DFT results

Crystal & Symmetry & Case & Theory & Wavenumber of the lowest-lying optical phonon at the Brillouin zone centre (negative if imaginary) [cm⁻¹] \\
\hline
B11 TiAu & - & +1.12% shear deformation between [110] and [001] & HSE & 105.8 \\
orthorhombic Ta2O5 & Cmmm, no. 65 & - & r²SCAN & -33.78 \\